- ZrCo3Al2 in P4/mmm, no. 123: SevenNet-0 (machine-learned potential) (remark: without LO-TO splitting) highest zone-center phonon 336 cm-1